Compound & Symmetry & Functional & Net moment [μB/atom] \\
\hline
K$_{2}$LiMgH$_{6}$ & Fm$\bar{3}$m & r²SCAN & 0.0 \\